First-principles data

We ran r²SCAN on Sr3Ca6Mg (P21/m, No. 11) and found that its average Bader volume of Sr is 34.9 Å3, its average Bader volume of Ca is 43.7 Å3 and its average Bader volume of Mg is 79.7 Å3.

We ran r²SCAN on NpFeRh2 (P4/mmm) and found that its ε2^inter(3 eV) is 17 and its ε2^inter(5 eV) is 15.

We ran r²SCAN+rVV10 on AgNb2S4 (P3m1, No. 156) and found that its bulk modulus is 62.4 GPa.

When In4Bi (Cmce, No. 64) is calculated with r²SCAN+rVV10, the EFG Vzz (In) is -3.34 ×10²¹ V/m², the EFG asymmetry parameter η at the In site is 0.70, the abs(CQ) for In is 62.4 MHz, the highest In NQR frequency is 9.96 MHz, the EFG Vzz (Bi) is 28.7 ×10²¹ V/m² and the EFG asymmetry parameter η at the Bi site is 0.29.

We ran r²SCAN+U on FeCO3 (C2/c, No. 15) and found that its net spin moment is 0.00 Bohr magnetons per atom.

We ran r²SCAN+rVV10 on Rb4InGe3Br12 (Im-3m, No. 229) and found that its σ_abs/V for a small spherical nanoparticle in water at λ = 400–700 nm is 17 μm²/μm³ and its σ_abs/V for a small spherical nanoparticle in water at λ = 700–1350 nm is 2.0 μm²/μm³.

When PdTi6S12 (C2/m, No. 12) is calculated with r²SCAN, the average volume per atom is 18.9 Å³/atom.

We ran r²SCAN on shimazakiite-4O (Ca2B2O5) and found that its band gap pressure coefficient is 52.2 meV/GPa, its computed volume deformation potential of the band gap aV is -4.71 eV, its computed rate of change of the minimum vertical gap with the natural logarithm of volume is -4.55 eV and its bulk modulus is 90.3 GPa.